At the DFT (LDA) level, the (11-20) surface of Si3CGe2 (space group P3m1) (5.5 Å film) shows an E_vac − E_F of 4.93 eV.
At the rVV10 level, a nanosheet of monoclinic VTiP2Te6 (space group C2) (1 monolayer) shows an E_vac − E_F of 4.55 eV.
According to DFT-r2SCAN, the (100) facet of D0a Ni3Nb (film 4.3 angstroms in thickness) has an E_vac − E_F of 4.81 eV.
At the DFT-r2SCAN level, the (111) facet of cubic Rh3Hf (space group Pm-3m) (film 9.0 angstroms in thickness) shows an E_vac − E_F of 4.60 eV.